First-principles data

PBEsol on HSE06 geometries gives the Al-C pair (Al_{Si}–C_{Si}) in alpha-quartz silicon(IV) oxide (charge +1, spin 1, about C1 symmetry, nucleus: Si with 4 O at 1.60 to 1.66 Å, 1.66 Å from the atom with the most spin) (remark: the isotropic part lacks core polarization) a ²⁹Si a_iso of 19.9 MHz and a b(²⁹Si) (A∥ = a + 2b) of -0.38 MHz.
ωB97M-V/C-PCM//B3LYP-D4 with no outer waters gives the aqueous equilibrium [Sn(H2O)5]²⁺ + C2H4O7P2⁴⁻ ⇌ [Sn(C2H4O7P2)(H2O)2]²⁻ + 3 H2O (ligand, in any protonation state: 1-hydroxyethane-1,1-diphosphonate) (remark: the same calculation in ωB97M-V/SMD missed its lab check) a log stability constant (log₁₀ K) at 25 °C of 61.2.
r²SCAN+rVV10//rev-vdW-DF2 predicts that the reaction C2H5* + O* → C2H4* + OH* on Rh(111) (remark: not checked against measurements; the slab's lower magnetic state isn't used) has a surface reaction energy ΔE, each adsorbate in its own cell of -0.17 eV.
r²SCAN + Boltzmann transport with a constant mean free path gives BaSnZn (P6_3/mmc) (r2SCAN structure) (remark: not checked against measurements) a transverse orbital magnetoresistance Δρ/ρ at Bλ = 100 T nm (averaged over three axes) of 1.6 %, a transverse orbital magnetoresistance Δρ/ρ at Bλ = 1000 T nm (averaged over three axes) of 91 %, an orbital LMR at B × MFP = 100 T nm (mean of three axes) of 0.098 % and an orbital LMR at B × MFP = 1000 T nm (mean of three axes) of 2.7 %.
transition-state theory on HSE06-D3(BJ)//r²SCAN+rVV10 predicts that the reaction SiMe3(NMe2) → SiMe3* + NMe2* (SiMe3(NMe2) = (dimethylamino)trimethylsilane) on hydroxylated wurtzite ZnO(0001), with 5.6 bridging OH per nm² (1.08 nm² cell, gas at 10 Pa) (remark: r2SCAN+rVV10 missed its lab check on sticking probabilities; other bonds change too; the polar slab has an unscreened field; the saddle may be that of another motion) has a log10 of the backward rate constant (s⁻¹) at 250 °C of -3.2.
transition-state theory on HSE06-D3(BJ)//r²SCAN+rVV10 gives MoO2Cl2 adsorbed on 4H-SiC(0001), with one H on each top Si atom (0.98 nm² cell) (remark: not checked against measurements; on the hexagonally stacked one of this polytype's two terraces) a log10 of the rate constant for non-dissociative desorption in s⁻¹ at 150 °C of 11.7 and a log10 of the rate constant for non-dissociative desorption in s⁻¹ at 250 °C of 12.6.
r²SCAN-D4//ωB97X-D3(BJ) predicts that the gas-phase dissociative ionization e⁻ + GaEtCl2 → GaEtCl + Cl⁺ + 2 e⁻ (remark: not checked against measurements) has a thermochemical threshold at 0 K of 17.34 eV.
RPBE predicts that atomic nitrogen on the bare Ti(0001) surface (coverage 0.84 per nm²) (remark: the same calculation in r2SCAN+rVV10 missed its lab check; the slab's magnetism is unchecked) has a binding energy to the surface (negative if bound) of -7.64 eV and an energy of adsorption from half an isolated N2 molecule of -2.58 eV.
r²SCAN+rVV10 gives the reaction Si-N + NH3 → Si-NH2 + H-N of one molecule with one Si-N bond in amorphous hydrogenated silicon carbonitride (a-SiCN:H) containing 21 at.% hydrogen (Si46N32C26H28 model) (at one 1.86 Å bond picked as typical, with the attacked Si bonded to 2 N and 2 C, and the leaving N to 3 Si at angles of 117° and 128° to the bond) (remark: the glass is a bond-switching model; this glass's gap and easiest reactions may be those of defects) a computed E_g (Γ point, unreacted cell without the molecule) of 1.79 eV, a computed Γ–Γ gap of the periodic cell at the reactant-complex geometry of 1.75 eV and a computed band gap E_g of the simulation cell (Γ point, product) of 1.55 eV.
rev-vdW-DF2 gives the reaction Sc(C2H4)Cl2* → ScCl2* + C2H4* on Al/Sc-terminated Al3Sc(111) a d_TS(Sc-C), breaking bond of 3.10 Å, a TS imaginary mode frequency with a frozen slab (absolute value) of 62 cm⁻¹, a net charge on the adsorbate at the saddle point (Bader partitioning) of -0.23 e and an E_ZPE(TS) − E_ZPE(IS) of 0.01 eV.
scalar-relativistic r²SCAN predicts that a two-atom system of uncharged Ag and Te in free space (lowest electronic state found, the interaction energy over the bare nuclei's repulsion) (remark: not checked against measurements) has a screening function at an interatomic distance of 2.4 Å of -0.000138.
r²SCAN predicts that C54 TiSi2(001) under a thin melt-quenched SiC layer (layer of 45 atoms per nm², mean of 2 samples, 157 Å² surface cell, with a the shortest axis and c the longest) (remark: not checked against measurements; a learned potential made the layer; the bare face reconstructs in this cell) has a share of surface-reflected electrons that conserve k∥ of 0.31 and an interband reflection probability of electrons of 0.53.
LAK on r²SCAN geometries predicts that an O atom (bonded to 1 In and 3 Zn; 3.28 Å from the defect) at an O vacancy holding one H (charge +1; as H on metal; the missing O was bonded to 1 In, 1 Ga and 2 Zn; nearest metals Zn at 1.6 Å, In at 2.2 Å, Zn at 2.6 Å, Ga at 3.1 Å and In at 3.4 Å) in a-InGaZnO4 obtained at a quenching rate of 270 K ps⁻¹ (remark: such values missed their lab check; a learned potential made the glass; includes a lasting rearrangement of the glass) has a ¹⁷O NMR quadrupolar coupling parameter C_Q of 2.00 MHz.
r²SCAN gives a Zn atom (bonded to 4 O; to 5 O without the defect; 3.86 Å from the defect) at interstitial H (charge +1; as a hydroxyl; nearest metals Zn at 2.3 Å, Zn at 2.4 Å, Zn at 2.4 Å, In at 2.5 Å and Ga at 3.0 Å) in amorphous 4:2:3 indium-gallium-zinc oxide (remark: not checked against measurements; a learned potential made the glass; without the cell's charged background, about 0.2 eV higher per unit of positive charge; with the core hole its sign may differ) an initial-state Zn 1s binding energy relative to the average for zinc in the defect-free film of -0.04 eV and a Zn 1s binding energy shift in the initial-state approximation, relative to the same atom without the defect of 0.25 eV.
r²SCAN + transition-state theory gives an O vacancy that has trapped two H in amorphous Ga2O3 (mean over sites) (remark: a learned potential made the glass; not checked against measurements) a base-10 logarithm of the transition-state-theory rate (per second) of the lowest-barrier H hop between metal neighbors, q = 0, 100 °C of 1.1, a base-10 logarithm of the transition-state-theory rate (per second) of the lowest-barrier H hop between metal neighbors, q = 0, 250 °C of 4.5 and a base-10 logarithm of the transition-state-theory rate (per second) of the lowest-barrier H hop between metal neighbors, q = 0, 400 °C of 6.4.
B2GP-PLYP-D3(BJ)//ωB97X-D3(BJ) gives gaseous SiF3(NHMe) (name: trifluoro(methylamino)silane) (remark: not checked against measurements; the ion is at best metastable) a vertical detachment energy (VDE) of the anion of 1.71 eV.
r²SCAN gives Si (elemental silicon) (Fd-3m) (under a constant hydrostatic pressure of 8 GPa, in tension along [111], other stresses relaxed, stress and strain counted from the hydrostatic state) an interatomic distance for the most elongated Si–Si neighbor pair under 12.5% tensile strain of 2.498 Å, an interatomic distance for the most elongated Si–Si neighbor pair under 15% tensile strain of 2.551 Å, an interatomic distance for the most elongated Si–Si neighbor pair under 17.5% tensile strain of 2.609 Å, an interatomic distance for the most elongated Si–Si neighbor pair under 20% tensile strain of 2.670 Å, an interatomic distance for the most elongated Si–Si neighbor pair under 22.5% tensile strain of 2.732 Å and an interatomic distance for the most elongated Si–Si neighbor pair under 25% tensile strain of 2.797 Å.
rev-vdW-DF2 gives Ru(dmbd)(CO)3 adsorbed on Ru(0001) precovered with 1.3 dmbd per nm² (1.59 nm² cell, dmbd: 2,3-dimethylbutadiene) (remark: this method missed its lab check on clean surfaces; a ligand is bound by another atom than usual) a ΔE_ads (negative for stable adsorption) of -3.73 eV.
r²SCAN+rVV10 gives a surface O atom (bonded to Ti, and to Ti of the adsorbate; level with the adsorbate-free surface's top heavy atom) beside the adsorbed product of the step O-Ti(NMe2)3* + H2O → O-Ti(NMe2)2(OH)* + HNMe2 (earlier: Ti(NMe2)4 binds at O-H and loses NMe2 as HNMe2) on hydroxylated anatase TiO2(001) surface (4.7 terminal OH/nm²) (coverage 0.78 per nm²) (remark: the real surface's full reconstruction is left out; the product may have lower forms) an O–Ti bond length of 1.74 Å and a distance from surface O to the bonded Ti atom of the adsorbate of 1.89 Å.
HSE06-D3(BJ)//r²SCAN+rVV10 predicts that the reaction SiH3* + H* → SiH2* + H2(g) (elimination from an adsorbed fragment; the group's H leaves with the other site's H) at two bonded surface atoms (Ge-SiH3 and Ge-H) on H-terminated Si(110) except at the reaction site (1.25 nm² cell) (remark: not checked against measurements; the path's product lies well above the lowest) has a ΔE_rxn (separated products) of 2.06 eV, a ΔE_r to the adsorbed product state, prior to desorption of 1.97 eV and a desorption energy of the gas-phase product of 0.09 eV.
RPBE on r²SCAN+rVV10 geometries predicts that single Hf atom on a suspended 1T-PtSe2 monolayer containing a single Pt vacancy (remark: the same calculation in r2SCAN+rVV10 missed its lab check; may not be converged; the atom pulls one of the sheet's from its place; a much deeper state that heals the lattice may be missing) has an E_ads at the most favorable site, referenced to the isolated atom, positive for binding of 11.21 eV.
r²SCAN+rVV10 gives the etch step NF3(g) → F (on 1 Ir) + NF2 (on 1 Ir) (NF3 breaking its N-F bond) on (111)-oriented iridium with a clean surface (1.02 nm² cell) (remark: not checked against measurements) an initial-state adsorption energy E_ads (negative values indicate binding) of -0.49 eV and a product energy with respect to the separated reactants of -2.14 eV.
PBE0-D3(BJ) predicts that the gas-phase reaction Zn(NEt2)2 → ZnH(NEt2) + EtN=CHMe (remark: not checked against measurements) has a ΔH‡ (298 K), one step of 175.0 kJ/mol and a S_TS − S_reactants at 298 K and 1 bar, single step of 1 J/(mol K).
harmonic transition-state theory on optB88-vdW//rev-vdW-DF2 predicts that the H2* + F* → HF* + H* step on the Al-terminated (110) facet of Al3Ti (remark: the same calculation in rev-vdW-DF2 missed its lab check on barriers; the saddle has no imaginary mode on a rigid slab; DFT didn't follow the whole path) has a log₁₀(k_1/s⁻¹), forward step, per site with θ = 1 for each adsorbed reactant, T = 200 °C of -5.2, a log₁₀(k_1/s⁻¹), forward step, per site with θ = 1 for each adsorbed reactant, T = 300 °C of -2.7, a log₁₀(k_1/s⁻¹), forward step, per site with θ = 1 for each adsorbed reactant, T = 400 °C of -1.0 and a log10 of the reverse rate constant in s⁻¹ at 300 °C, per site at unit coverages of 10.3.